Simulation summary

HSE gives the (100) surface of LaRuFeP2 [I-4m2] (3.9 Å film) a total magnetic moment per atom of 0.59 μ_B/atom.

GGA-PBEsol predicts that germanium substituting for antimony (site 4 of 4) in In₅GaAs₂Sb₄ [Pm] (site fraction 1/8) has a substitution energy of 0.32 eV.

GGA-PBEsol gives a (100)-oriented film of SrAuP (around 8 Å in thickness, indices relative to the ordered structure's axes) a vacuum work function of 3.18 eV.

r²SCAN gives a neutral boron interstitial defect in Zr₃RuZn₂ [P3̄m1] (vs. pure elements, 36 atoms/cell) (remark: doubtful) an E_form of -0.01 eV.

PET-OMAD-S (machine-learned potential) gives WMoRu6 [P-3m1] a bulk modulus K of 304 GPa.

r2SCAN+D3(BJ) gives K₂PtBr₄ [P4/mmm] a calculated largest E_g near the Fermi energy of 1.836 eV and a calculated energy gap between occupied and unoccupied states of 1.836 eV.

r²SCAN gives Ca₃Ru₄Ge₄ [I4̄3m] a DOS within ~0.4 eV of E_F of 0.489 states/eV per atom.

r2SCAN+SOC gives a neutral gallium-on-antimony antisite in Ni₅Ga₂Sb [I4/mmm] (32 atoms per supercell) a DOS within ~0.4 eV of E_F of 0.539 states/eV per atom.

GGA-PBEsol predicts that MnCo [Pmma] has a unit-cell edge length a of 3.882 Å, a b of 2.412 Å, a cell length c of 4.268 Å, a ρ of 9.460 g cm⁻³, a ⟨d_NN⟩ of 2.391 Å and an average distance between Co and its 12 nearest neighbours of 2.419 Å.

GGA-PBEsol gives a (100) film of NbMo2Al8 (about 14 Å thick (on the ordered crystal's own axes), with Co for the outermost Al) a total magnetic moment per atom of 0.08 μ_B/atom.

PBEsol+DMFT gives a neutral vacant barium site in BaCuCrTe₃ [P2₁/m] (24 atoms per supercell) a largest screened d-shell local moment in the paramagnetic phase of 3.509 μB and a largest instantaneous d-shell magnetic moment of 3.700 μB.

SevenNet-0 (machine-learned potential) predicts that Rh₅Zn₄Si [P4/mmm] has an average volume per atom of 13.7 A^3/atom.

HSE03 predicts that the (101̄0) face of NaN₃ [R3̄m] (thickness t = 10.5 Å) has an electron affinity χ of 2.32 eV.

vdW-DF-cx gives the (010) face of BaCaHgBi₂ [Cmc2₁] (thickness t = 9.3 Å) (remark: doubtful: it includes the strain energy of another functional's geometry) a specific surface energy of 0.58 J/m2.

GGA-PBEsol predicts that Ba substituting for Sr in Sr2PtNiO6 [R-3] (1 in 6) has a substitution energy of 0.41 eV.

r²SCAN predicts that LaCuIn₂ [Cmcm] has an average volume per atom of 23.6 A^3/atom.

GGA-PBEsol predicts that a neutral magnesium-on-iridium antisite in MgIrO₄ [P2₁/c] (24 atoms per supercell) has a DOS within ~0.4 eV of E_F of 0.639 states/eV per atom.

optPBE-vdW gives the (112̄0) face of MgZn₂SSe₂ [P3m1] (thickness t = 6.0 Å) an electron affinity χ of 3.81 eV.

r²SCAN gives BaSrAu6Ga4 [P6/mmm] (remark: doubtful: the k-mesh, or the interpolation on it, may be too coarse) a unit-cell edge length a of 5.977 Å, a cell length c of 8.202 Å, an average distance between Sr and its 18 nearest neighbours of 3.558 Å and an average distance between Ba and its 18 nearest neighbours of 3.574 Å.

HSE predicts that the (112̄0) face of La₂Rh [R3̄m] (thickness t = 8.5 Å) (remark: doubtful: it includes the strain energy of another functional's geometry) has a specific surface energy of 0.90 J/m2.

r²SCAN gives the (001) face of rock-salt KBr (thickness t = 9.8 Å) a calculated smallest direct gap of 5.130 eV. In the lab, bulk KBr (rock-salt, Fm-3m) shows a band gap of 7.5 eV (approximate).

LDA predicts that a sheet of Zr4TaS10 [C2/m] (1 layer) has a calculated VBM–CBM gap of 0.00 eV.

r²SCAN gives SnSi₂Ge₃ [P6₃mc] a unit-cell edge length a of 4.039 Å and a cell length c of 20.06 Å.

r2SCAN+rVV10 gives the (100) face of Pt₅Ni₄ [C2/m] (thickness t = 8.0 Å) a total magnetic moment per atom of 0.61 μ_B/atom.